r2SCAN gives KSmF<sub>4</sub> [Pnma, No. 62] (for T = 300 K) an ω at 50% κ<sub>ph</sub> accumulation (100 nm grains) of 67 cm⁻¹ and an ω at 90% κ<sub>ph</sub> accumulation (100 nm grains) of 162 cm⁻¹. r2SCAN+rVV10 gives RbEuSiS<sub>4</sub> [P2<sub>1</sub>2<sub>1</sub>2<sub>1</sub>, No. 19] a vibrational free energy at 50 K of 38 meV atom⁻¹, a vibrational free energy at 100 K of 34 meV atom⁻¹, a vibrational free energy at 200 K of 14 meV atom⁻¹, a vibrational free energy at 298 K of -15 meV atom⁻¹, a vibrational free energy at 600 K of -147 meV atom⁻¹ and a vibrational free energy at 1000 K of -379 meV atom⁻¹. r2SCAN + SOC gives AgZn<sub>2</sub>InTe<sub>4</sub> [I-42m, No. 121] (remark: The undoped crystal's own electrons and holes change the coefficient by 10 μV/K or more up to 10¹⁸ per cm³ at 900 K, and the second set's often at heavier doping and lower temperature too. Those values hang on the gap, and on giving electrons and holes the same relaxation time. r2SCAN usually makes a gap too narrow. HSE06 gives these bands a gap of 1.28 eV) an undoped Seebeck coefficient at 600 K of -499 μV K⁻¹ and an undoped Seebeck coefficient at 900 K of -322 μV K⁻¹. r2SCAN+rVV10 gives monoclinic MnSb2S4 [C2/m] (remark: without LO-TO splitting) a maximum zone-center phonon frequency (no LO-TO splitting) of 332 cm⁻¹.